At the PBEsol level, an In2Al2NP3(11-20) slab [#156] (d_slab = 9.6 Å) shows an ionisation energy of 5.30 eV.
At the PBEsol level, a neutral Ge vacancy (site 2 of 3) in Ca2Ir3AuGe4 [P-4m2] (40-atom cell, from the pure elements) shows an energy of formation of 2.06 eV.